DFT results

Crystal  Case  Theory  Remark  Result
splitting of surface-bound CH3OH into surface-bound CH3O and H on the ruthenium (0001) surface already carrying 1.3 cyclopentadienyl ligands per square nanometer  1.59 nm² cell  harmonic transition-state theory on RPBE//rev-vdW-DF2  -  200 °C forward rate constant, log10(k/s⁻¹) 7.7; 300 °C forward rate constant, log10(k/s⁻¹) 8.7; 400 °C forward rate constant, log10(k/s⁻¹) 9.3; log10 of the site-normalized backward rate constant in s⁻¹ at unit coverages, 300 °C 4.4
the reaction Ir(CH2CHCHCH2)(Cp)* → Ir(cyclo[CCHCHCHCH])(CH2CHCHCH2)* + H* on Ir(111) precovered with 7.4 O per nm²  1.61 nm² cell  harmonic transition-state theory on optB88-vdW//rev-vdW-DF2  the same calculation in rev-vdW-DF2 missed its lab check on clean surfaces' barriers; may be too fast, as any rise to the separated fragments isn't counted  200 °C forward rate constant, log10(k/s⁻¹) 9.9; 300 °C forward rate constant, log10(k/s⁻¹) 10.6; 400 °C forward rate constant, log10(k/s⁻¹) 11.1
reaction Rh(cod)(Cp)* + O* → Rh(cyclo[CCHCHCHCH])(cod)* + OH* on Rh(211) precovered with 7.9 O per nm²  1.78 nm² cell, cod: 1,5-cyclooctadiene  harmonic transition-state theory on rev-vdW-DF2  this method missed its lab check on clean surfaces' barriers; the surface itself rearranges; the layer rearranges into a higher form than its reference, and a lower one may exist; an adsorbate's ring lies on the surface, and has nearly left its metal; may be too fast, as any rise to the separated fragments isn't counted  log10 of the site-normalized forward rate constant in s⁻¹ at unit coverages, 200 °C 5.4; log10 of the site-normalized forward rate constant in s⁻¹ at unit coverages, 300 °C 6.8; log10 of the site-normalized forward rate constant in s⁻¹ at unit coverages, 400 °C 7.7